Calculated properties

Task: estimate the TASK result for interstitial C near the interface of nitrided SiO2 on the polar faces of 4H-SiC (5.6 Å into the amorphous SiO2 from interface 2, the C face, (000-1), of 4H-SiC against nitrided SiO2, bonded to 2 O + 1 Si at charge +2, bonded to 1 O + 2 Si at charge -2) (remark: one site in one model; includes a wider rearrangement of the stack; its rebonding leaves an atom further out short of a bond; involves a charge that breaks a bond of the interface's own; the defect moves or rebonds away from this site; not converged with the cell's size; the same calculation in HSE06 missed its lab check).
Answer: (0/-1) charge transition level above the VBM of 4H-SiC 1.21 eV